Formula	Symmetry	System	Theory	Remark	Surface formation energy [J/m^2]	measured
Ni3S2	R32	(0001) surface, 7.0 Å film	PBE	doubtful: it includes the strain energy of another functional's geometry	1.19	-
Cr3Fe2	C2/m	(100) surface, 17.1 Å film	LDA	-	3.57	-
(100) HfSnO4 surface	Cmmm, no. 65	10.2 Å thick	LDA	doubtful: it includes the strain energy of another functional's geometry	1.33	-
(100) orthorhombic zinc silicon nitride surface	-	13.1 Å thick	r2SCAN	-	2.16	-
(100) LaFePtSi2 surface	I-4m2, no. 119	4.1 Å thick	PBE	doubtful	1.56	-
(0001) α-quartz silicon(IV) oxide surface	P3221, no. 154	9.1 Å thick	r2SCAN	doubtful: it includes the strain energy of another functional's geometry	2.50	SiO2 (quartz, P3121): mean surface energy = 0.78 J/m² (powder)
B2 CoAl	Pm-3m	(110) surface, 6.0 Å film	PBEsol	-	2.47	-
(100) CdMnS2 surface	Pmn21, no. 31	6.1 Å thick	PBEsol	doubtful: it includes the strain energy of another functional's geometry	0.56	-
(001) α-elemental gallium surface	-	9.0 Å thick	PBEsol	-	0.72	Ga (Cmce): mean surface energy = 0.77 J/m² (293 K)
(110) Cs2PtH6 surface	Fm-3m, no. 225	12.5 Å thick	PBEsol	-	0.17	-
(101) Sr2Cu6P5 surface	I4/mmm, no. 139	12.2 Å thick	PET-OMAD-S (machine-learned potential)	-	0.90	-
galena (lead sulphide)	Fm-3m, no. 225	(110) slab, 10.4 Å thick	PET-OMAD-S (machine-learned potential)	-	0.55	-
(10-10) TiNbRu4Al2 surface	R-3m, no. 166	3.7 Å thick	PET-MAD-S 1.6 (machine-learned potential)	-	3.05	-
(10-10) alpha-titanium surface	P63/mmc, no. 194	5.0 Å thick	LDA	doubtful: it includes the strain energy of another functional's geometry	2.32	Ti (P63/mmc): mean surface energy = 1.7 J/m²
rutile GeO2	P42/mnm	(001) surface, 11.6 Å film	PET-OMAD-S (machine-learned potential)	-	2.12	-
(110) zinc blende hafnium(IV) carbide surface	F-43m, no. 216	14.3 Å thick	revTPSS	doubtful: it includes the strain energy of another functional's geometry	2.08	HfC (phase not stated): mean surface energy = 2.13 J/m² (1723 K, multiphase equilibrium)